DFT results

crystal; space group; case; functional; energy relative to the unstrained structure [meV/atom]; mean in-plane stress σ_∥ (positive = tensile) [GPa]
ordered Ga0.75Al0.25As0.75Sb0.25; P3m1, No. 156; +1.2% (10-10) biaxial strain; PET-OMat-S (machine-learned potential); 2.643; 1.357